Calculated properties

MgPoO3 in Pnma | r²SCAN shifted to the HSE06 gap + spin-orbit coupling | lowest photon energy with direct absorption coefficient α_dir ≥ 1 μm⁻¹ 3.68 eV | calculated onset energy in excess of the band gap Eg 0.08 eV | lowest photon energy with direct absorption coefficient α_dir ≥ 10 μm⁻¹ 3.79 eV | absorption coefficient at 589 nm from direct transitions 0.00 per μm | ideal solar conversion efficiency of a 0.5 micron thick PV cell without phonon-assisted absorption 0.6 %
tungsten(VI) oxide in P-42_1m, #113 | r²SCAN shifted to the HSE06 gap | lowest photon energy with direct absorption coefficient α_dir ≥ 1 μm⁻¹ 3.73 eV | calculated onset energy in excess of the band gap Eg 0.38 eV | lowest photon energy with direct absorption coefficient α_dir ≥ 10 μm⁻¹ 3.95 eV | absorption coefficient at 589 nm from direct transitions 0.00 per μm | ideal solar conversion efficiency of a 0.5 micron thick PV cell without phonon-assisted absorption 0.6 %
C15H12N2O2 in P2_1, #4 | r²SCAN+rVV10 shifted to the HSE06 gap | lowest photon energy with direct absorption coefficient α_dir ≥ 1 μm⁻¹ 3.66 eV | calculated onset energy in excess of the band gap Eg 0.13 eV | lowest photon energy with direct absorption coefficient α_dir ≥ 10 μm⁻¹ 3.66 eV | absorption coefficient at 589 nm from direct transitions 0.00 per μm | ideal solar conversion efficiency of a 0.5 micron thick PV cell without phonon-assisted absorption 0.7 %
NdAuO3 in Pbcm | r²SCAN shifted to the HSE06 gap (remark: 4f levels left out) | lowest photon energy with direct absorption coefficient α_dir ≥ 1 μm⁻¹ 3.67 eV | calculated onset energy in excess of the band gap Eg 0.08 eV | lowest photon energy with direct absorption coefficient α_dir ≥ 10 μm⁻¹ 4.13 eV | absorption coefficient at 589 nm from direct transitions 0.00 per μm | ideal solar conversion efficiency of a 0.5 micron thick PV cell without phonon-assisted absorption 0.6 %
YAcW2N6 in C2/c, #15 | r²SCAN shifted to the HSE06 gap | lowest photon energy with direct absorption coefficient α_dir ≥ 1 μm⁻¹ 3.53 eV | calculated onset energy in excess of the band gap Eg 0.21 eV | lowest photon energy with direct absorption coefficient α_dir ≥ 10 μm⁻¹ 3.68 eV | absorption coefficient at 589 nm from direct transitions 0.00 per μm | ideal solar conversion efficiency of a 0.5 micron thick PV cell without phonon-assisted absorption 1.1 %
Zn2CrV3O8 in R-3, #148 | r²SCAN+U shifted to the HSE06 gap | lowest photon energy with direct absorption coefficient α_dir ≥ 1 μm⁻¹ 2.93 eV | calculated onset energy in excess of the band gap Eg 0.20 eV | lowest photon energy with direct absorption coefficient α_dir ≥ 10 μm⁻¹ 2.95 eV | absorption coefficient at 589 nm from direct transitions 0.00 per μm | ideal solar conversion efficiency of a 0.5 micron thick PV cell without phonon-assisted absorption 5.1 %
K5CuO2S in P4/mmm, #123 | r²SCAN+rVV10 shifted to the HSE06 gap | lowest photon energy with direct absorption coefficient α_dir ≥ 1 μm⁻¹ 3.12 eV | calculated onset energy in excess of the band gap Eg 0.37 eV | lowest photon energy with direct absorption coefficient α_dir ≥ 10 μm⁻¹ 4.21 eV | absorption coefficient at 589 nm from direct transitions 0.00 per μm | ideal solar conversion efficiency of a 0.5 micron thick PV cell without phonon-assisted absorption 2.3 %
KNd2NbO6 in C2/m, #12 | r²SCAN shifted to the HSE06 gap (remark: 4f levels left out) | lowest photon energy with direct absorption coefficient α_dir ≥ 1 μm⁻¹ 5.50 eV | calculated onset energy in excess of the band gap Eg 0.36 eV | lowest photon energy with direct absorption coefficient α_dir ≥ 10 μm⁻¹ 5.69 eV | absorption coefficient at 589 nm from direct transitions 0.00 per μm | ideal solar conversion efficiency of a 0.5 micron thick PV cell without phonon-assisted absorption 0.0 %